At the harmonic transition-state theory on optB88-vdW//rev-vdW-DF2 level, MoO2F2(a) → MoOF2(a) + O(a) on the Mo(110) surface with a preadsorbed boron density of 23.2 atoms/nm² (cell cross-section 1.12 nm^2) (remark: the same calculation in rev-vdW-DF2 missed its lab check on clean surfaces' barriers; may be too fast, as any rise to the separated fragments isn't counted) shows a log10 of the rate constant of the forward reaction in s⁻¹ at 200 °C of 5.4, a log10 of the rate constant of the forward reaction in s⁻¹ at 300 °C of 6.7, a log10 of the rate constant of the forward reaction in s⁻¹ at 400 °C of 7.6 and a log10 of the reactive sticking coefficient at 300 °C of 0.0.
At the harmonic transition-state theory on rev-vdW-DF2 level, Rh(CF3C(O)CC(CF3)O)(CO)2(ads) → Rh(CO)2(ads) + CF3C(O)CC(CF3)O(ads) on Rh(111) (remark: this method missed its lab check on barriers; the saddle has no imaginary mode on a rigid slab; the barrier may be far too high, as the path may not begin at the reactant's lowest pose) shows a log10 of the rate constant of the forward reaction in s⁻¹ at 200 °C of 9.0, a log10 of the rate constant of the forward reaction in s⁻¹ at 300 °C of 9.6 and a log10 of the rate constant of the forward reaction in s⁻¹ at 400 °C of 10.1.
According to harmonic transition-state theory on rev-vdW-DF2, scission of surface-bound CH3OH into surface-bound CH3 and OH on Ru(0001) predosed with F to 11.8 atoms/nm² (cell cross-section 1.02 nm^2) (remark: this method missed its lab check on clean surfaces' barriers) has a log10 of the rate constant of the forward reaction in s⁻¹ at 200 °C of -12.6, a log10 of the rate constant of the forward reaction in s⁻¹ at 300 °C of -8.2, a log10 of the rate constant of the forward reaction in s⁻¹ at 400 °C of -5.1, a common logarithm of the rate constant of the back reaction in s⁻¹ per site, at 300 °C and unit coverages of 1.0 and a log₁₀ of the reaction probability per gas-surface collision at 300 °C, without blocking by the layer of -13.3.
According to harmonic transition-state theory on rev-vdW-DF2, the reaction CHCCHCHCCH2C* + O* → CCH2CCHCHCC* + OH* on Ir(100) (remark: this method missed its lab check on barriers) has a lg(kf/s⁻¹) at 200 °C, site-normalised, unit coverages of -0.5, a lg(kf/s⁻¹) at 300 °C, site-normalised, unit coverages of 1.9, a lg(kf/s⁻¹) at 400 °C, site-normalised, unit coverages of 3.6 and a common logarithm of the rate constant of the back reaction in s⁻¹ per site, at 300 °C and unit coverages of 4.1.